Simulation summary

We ran r2SCAN meta-GGA on trigonal YbZn2As2 (P-3m1, No. 164) and found that its sunlight absorbed by an opaque piece is 65 %, its daylight through a 10 nm film is 49 %, its width of hyperbolic range is 0.00 eV and its mean interband ε2 from 800 to 2500 nm is 7.3.
We ran r2SCAN meta-GGA on LaWB4 (Pbam) and found that its mean Bader basin volume (La) is 17.7 Å³, its mean Bader basin volume (W) is 14.2 Å³ and its mean Bader basin volume (B) is 9.4 Å³.
When K2NaCdBr5 (Cmc21) is calculated with r2SCAN+rVV10, the energy above hull is 26 meV/atom, the cohesive energy is 2.92 eV/atom and the density is 3.73 g/cm³.
When triclinic C12H20N12Na2NiO18 (P-1, No. 2) is calculated with r2SCAN+rVV10, the mean electron mass is 47.00 electron masses.
We ran r2SCAN+rVV10 on orthorhombic BaAg2SiTe2Se2 (Fmm2, No. 42) and found that its nearest neighbours (Si–Se) is 2.27 Å, its nearest neighbours (Si–Te) is 2.51 Å, its nearest neighbours (Ag–Te) is 2.77 Å and its nearest neighbours (Ba–Se) is 3.43 Å.
When triclinic C26H18Br2Cl2CuN4O6S2 (P-1, No. 2) is calculated with HSE06 hybrid DFT, the calculated band gap is 2.92 eV.
When orthorhombic Co2Br3Cl (Pmm2, No. 25) is calculated with r2SCAN+U+rVV10, the energy above hull is 56 meV/atom and the density is 4.03 g/cm³.
We ran r2SCAN shifted to the HSE06 gap on monoclinic Bi2(AsO5)(OH) (Cm, No. 8) and found that its refractive index at long wavelengths is 2.13, its electronic permittivity is 4.55, its refractive index at 589 nm is 2.19, its birefringence at long wavelengths is 0.147, its birefringence at 589 nm is 0.163 and its Abbe number is 28.